compound, space group, case, method, remark, specific surface energy [J m⁻²], experiment
laurionite-type BrHOPb(100) slab, -, t_film = 7.3 Å, DFT (PBEsol), -, 0.32, -
hafnium zirconium nitride HfZr₂N₃, Immm, "(010) surface plane, t_film = 6.8 Å", r2SCAN meta-GGA, -, 1.60, -
WMo intermetallic, Cmmm, "(100) surface plane, t_film = 4.7 Å", DFT (PBE), doubtful: it includes the strain energy of another functional's geometry, 3.81, -
Fe₅Co intermetallic, Cmmm, "(010) surface plane, t_film = 12.0 Å", MEAM (force field), -, 2.37, -
W, Im-3m, "(110) surface, 13.4 Å film", r2SCAN meta-GGA, doubtful: it includes the strain energy of another functional's geometry, 3.51, W (Im-3m): mean surface energy 3 J/m²
Heusler MnNi₂Sn(110) slab, -, t_film = 8.6 Å, WC, doubtful: it includes the strain energy of another functional's geometry, 1.65, -
HfZrO4, P21/m, "(010) surface, 3.6 Å film", DFT-LDA, doubtful: it includes the strain energy of another functional's geometry, 1.16, -
C₂Mo₃N₂Ti(112̄0) slab, P3̄m1, t_film = 4.3 Å, MACE-MPA-0 (machine-learned potential), -, 2.30, -